Computed values

Formula, System, Method, Remark, Change in electronic energy from quartet to doublet [eV]
gaseous MoClBr3⁻, "quartet, anion of: tribromochloromolybdenum", PBE0-D3(BJ)//ωB97X-D3(BJ), "the doublet is spin-contaminated, so the true gap may differ much", 0.48